First-principles data

When an O atom (bonded to 1 In, 1 Ga and 1 Zn; 3.83 Å from the defect) at an O vacancy holding one H (charge -1; as H on metal; the missing O was bonded to 2 In, 1 Ga and 1 Zn; nearest metals Zn at 1.8 Å, In at 1.8 Å, Ga at 1.9 Å, In at 2.7 Å and Ga at 3.3 Å) in a-InGaZnO4 cooled at a rate of 270 × 10¹² K/s is calculated with r2SCAN meta-GGA (remark: such values missed their lab check; a learned potential made the glass; it may ionize in a larger cell; metals trap two of the electrons, and in HSE06 such forms are almost never as stable as charge +1; includes a lasting rearrangement of the glass), the quadrupole coupling C_Q of ¹⁷O is -3.37 MHz and the field-gradient asymmetry η is 0.69.
When atomic C adlayer on Rh(211) (A = 1.07 nm²) is calculated with rev-vdW-DF2, the work function (0.9 per nm²) is 5.18 eV, the mean Bader charge per adsorbate (0.9 per nm²) is -0.52 e, the work function (3.7 per nm²) is 5.23 eV and the mean Bader charge per adsorbate (3.7 per nm²) is -0.51 e.
We ran r2SCAN+rVV10 on wurtzite-structure AlN with 33.3% of its cation sites occupied by Sc ((0001) thin film under +1% biaxial strain, one quasirandom Al32Sc16N48 supercell) and found that its effective coordination number of Al is 4.0, its mean bond length of Al is 1.913 Å, its effective coordination number of Sc is 4.0, its mean bond length of Sc is 2.084 Å, its effective coordination number of N is 3.8 and its mean bond length of N is 1.953 Å.
We ran B2GP-PLYP-D3(BJ)//ωB97X-D3(BJ) on the gas-phase dissociative ionization e⁻ + Mo(EtCp)(CO)2(NO) → Mo(EtCp)(CO)(NO)⁺ + CO + 2 e⁻ (remark: not checked against measurements; the double hybrid and the other functionals disagree; spin-contaminated) and found that its thermochemical threshold energy at 0 K is 9.91 eV.
When S substituting for Co at the Σ9 (221)[1-10] symmetric tilt grain boundary in fluorite CoSi2 (solute coverage of one atom per 1.27 nm²) is calculated with DFT (PBEsol) (remark: not checked against measurements), the Rice-Wang change in the work of separation per solute atom (negative if embrittling) (solute at its most stable site on either fracture surface) is -2.23 eV.
When a Ga atom (bonded to 4 O; 3.76 Å from the defect) at interstitial H (charge -1; as a hydroxyl; nearest metals Ga at 2.5 Å, In at 2.5 Å, Ga at 2.6 Å, Ga at 3.0 Å and Ga at 3.0 Å) in amorphous oxide with a metal composition of In:Ga:Zn = 2:3:1 is calculated with r2SCAN meta-GGA (remark: such values missed their lab check; a learned potential made the glass; it may ionize in a larger cell; metals trap two of the electrons, and in HSE06 such forms are almost never as stable as charge +1), the quadrupole coupling C_Q of ⁷¹Ga is 11.1 MHz and the field-gradient asymmetry η is 0.44.
When the reaction C4H9O2* + H2O → C4H10O2 + OH* at a full inhibitor layer of butanal (bound by butanal + H* → C4H9O*; 3.0 per nm²) on hydroxylated monoclinic ZrO2(-111) facet bearing 4.5 bridging OH groups per square nanometer (surface cell area 1.33 nm², p = 10 Pa) is calculated with transition-state theory on HSE06-D3(BJ)//r2SCAN+rVV10 (remark: r2SCAN+rVV10 missed its lab check on layers' densities and losses), the Arrhenius activation energy of desorption of the gaseous product (250 °C) is 1.45 eV and the log10 of the rate constant of desorption of the gaseous product in s⁻¹ (250 °C) is 4.9.
We ran HSE06 hybrid DFT on oxygen vacancy (V_O) close to the interface between amorphous Al2O3 and amorphous InGaZnO4 (2.5 Å into the amorphous InGaZnO4 from interface 2, total charge +2, reaction: H in the O vacancy + H on a nearby anion → the vacancy + H2) (remark: one path at one site in one model; an end point may not be fully relaxed; not checked against measurements) and found that its reverse barrier is 0.73 eV.
We ran rev-vdW-DF2 on an ordered monolayer of the phosphonic acid C18H39O3P (R-PO(OH)2 → RPO3H* + H*, R = octadecyl, H* on a surface anion) on bare wurtzite ZnO(10-10) (molecules packed at 3.98 per nm², 2 to a cell) (remark: this kind of calculation missed its lab check; such changes were mostly too negative; a proton has passed between the heads, so the equation gives their average form) and found that its change in work function on coating (the step in the vacuum level, with no band bending) is -0.33 eV.
We ran r2SCAN meta-GGA on Si (Fd-3m) (in uniaxial strain normal to (100), lateral lattice held) and found that its strain energy (at 18% tensile strain) is 298.5 meV/atom, its strain energy (at 21% tensile strain) is 394.3 meV/atom, its strain energy (at 24% tensile strain) is 498.2 meV/atom, its strain energy (at 27% tensile strain) is 607.4 meV/atom, its strain energy (at 30% tensile strain) is 719.6 meV/atom and its strain energy (at 33% tensile strain) is 832.8 meV/atom.
We ran PBE0-D3(BJ)//ωB97X-D3(BJ) on Br⁻ formation from gaseous YBr2 by electron-induced ion-pair dissociation, leaving YBr⁺ (remark: not checked against measurements) and found that its thermochemical threshold energy at 0 K is 7.56 eV.
When the gas-phase reaction HfCpCl3 + B(OH)(OSiH3)2 → Hf(OB(OSiH3)2)CpCl2 + HCl (second reactant: a molecular model of boron's hydroxyl; surface modeled: silica) is calculated with PW6B95-D3(BJ)//ωB97X-D3(BJ) (remark: not checked against measurements), the activation enthalpy at 298 K (from separated reactants, singlet path) is 23.0 kJ/mol.
When a suspended 0.78 nm diameter [100]-oriented nanowire of tantalum phosphide TaP (I41md) (modeled as a periodic Ta5P5 cell of 10 atoms) is calculated with RPBE on rescaled r2SCAN geometries (remark: this method missed its lab check on elements' work functions), the work function is 4.10 eV.
When the transformation of surface-bound Ta(NH2)I into surface-bound Ta(HI)(NH) on the nitrogen-terminated (10-11) face of epsilon-TaN is calculated with r2SCAN+rVV10//rev-vdW-DF2 (remark: the same calculation in rev-vdW-DF2 missed its lab check), the activation barrier from the adsorbed reactant is 2.63 eV.
We ran DFT-LDA on SrTiO3 in its perovskite form (P1 structure, (111) film constrained to the SrMoO3 lattice) (remark: not checked against measurements; functionals give different space groups) and found that its strain energy relative to the stress-free cell is 34.5 meV per formula unit, its mean in-plane stress (positive if tensile) is 5.7 GPa and its imposed biaxial strain (positive if tensile) is 1.70 %.
We ran LAK on r2SCAN geometries on an O atom (bonded to 3 Zn; 2.01 Å from the defect) at interstitial H (charge +1; as a hydroxyl; nearest metals Ga at 2.4 Å, Ga at 2.5 Å, Zn at 2.8 Å, Zn at 2.9 Å and Zn at 3.3 Å) in amorphous oxide of Ga and Zn in the atomic ratio 2:1 (remark: such values missed their lab check; a learned potential made the glass; includes a lasting rearrangement of the glass; the sign means little, as η is near 1) and found that its quadrupole coupling C_Q of ¹⁷O is -2.35 MHz.
We ran HSE06 on r2SCAN geometries on the intrinsic stacking fault on (111) in a random diamond-cubic Si0.333Ge0.667 alloy (without segregation) (remark: the same calculation in r2SCAN missed its lab check) and found that its fault energy is 59.4 mJ/m².
When an O vacancy near the interface of HfO2/SiO2 on Si(001) (0.3 Å into the Si from interface 1, the upper (001) face of Si against SiO2, total charge 0, reaction: Si-Si + NH3 → Si-NH2 + H-Si) is calculated with r2SCAN meta-GGA (remark: one path at one site in one model; only H's modes are counted; not checked against measurements), the zero-point correction to the forward barrier (with hydrogen) is -0.194 eV, the zero-point correction to the forward barrier (with deuterium) is -0.137 eV, the zero-point correction to the reverse barrier (with hydrogen) is -0.060 eV, the zero-point correction to the reverse barrier (with deuterium) is -0.042 eV, the zero-point correction to the reaction energy (with hydrogen) is -0.134 eV and the zero-point correction to the reaction energy (with deuterium) is -0.095 eV.
When CH3C(CH2)(CH3)N adsorbed on Si-terminated Mo3Si(110) is calculated with optB88-vdW//rev-vdW-DF2 (remark: the same calculation in rev-vdW-DF2 missed its lab check), the formation energy (against CH4(g), NH3(g) and H2(g)) is 2.11 eV.
When the gas-phase reaction YCl2 → YCl + Cl is calculated with a collision-limit estimate on CCSD(T)//PBE0-D3(BJ) (remark: not checked against measurements), the log10 of an upper bound on the high-pressure rate constant in s⁻¹ (200 °C) is -35.7, the log10 of an upper bound on the high-pressure rate constant in s⁻¹ (300 °C) is -26.8 and the log10 of an upper bound on the high-pressure rate constant in s⁻¹ (400 °C) is -20.6.
We ran ωB97M-V/C-PCM//B3LYP-D4 on OH⁻-mediated Si–Ge bond scission in the SiGe model cluster Si(GeH3)F2-GeH3 in water (associative attack at 1 molar etchant, with 3 more water molecules included explicitly) (remark: this method missed its lab check) and found that its Gibbs energy of the reactant complex relative to the separated reactants (25 °C) is 39.1 kJ/mol, its Gibbs energy of the first intermediate relative to the separated reactants (adduct, 25 °C) is -63.1 kJ/mol, its Gibbs energy of the second transition state relative to the separated reactants (Si-Ge breaks, 25 °C) is -41.6 kJ/mol, its Gibbs energy of the second intermediate relative to the separated reactants (with the bond broken and a new group on the center, 25 °C) is -51.4 kJ/mol, its Gibbs energy of the third transition state relative to the separated reactants (H transfer, 25 °C) is -51.4 kJ/mol and its Gibbs energy of the product complex relative to the separated reactants (25 °C) is -157.8 kJ/mol.
When the etch step (*O)3Si(CF3) + HCl(g) → (*O)2SiCl(CF3) + *OH (HCl breaking the Si-O back bond) on (101) surface of α-cristobalite SiO2 with a single-silanol density of 4.9 nm⁻² (in-plane cell area of 1.63 nm²) is calculated with HSE06-D3(BJ)//r2SCAN+rVV10, the calculated gap of the thin slab with its surface states (before the step) is 7.87 eV, the highest occupied level of the slab (before the step, relative to vacuum) is -9.34 eV, the lowest unoccupied level of the slab (before the step, relative to vacuum) is -1.47 eV, the calculated gap of the thin slab with its surface states (at the transition state) is 7.01 eV and the calculated gap of the thin slab with its surface states (with the products adsorbed) is 7.65 eV.
When gaseous BHEt⁻ (singlet, anion of: ethylhydridoboron) is calculated with r2SCAN-D4//ωB97X-D3(BJ) (remark: a ground state's spin is unsure), the electronic energy of the triplet relative to the singlet is -0.13 eV.
When the polar Pca2₁ phase of ZrO2 with 3.12 cat.% Zn and compensating vacancies on 1.56% of O sites (unstressed, one Zr31ZnO63 special quasi-random structure, single-domain, long axis labelled 1, positive 3 along the polarization relative to the fluorite parent phase) is calculated with DFT (PBEsol) (remark: not checked against measurements), the elastic constant C44 is 74 GPa, the elastic constant C55 is 75 GPa and the elastic constant C66 is 108 GPa.